Calculated properties

cubic In2O (indium suboxide) in Pn-3m / MACE-MPA-0 (machine-learned potential) / min. optical phonon freq. at Γ (imag. as negative): -90.90 cm⁻¹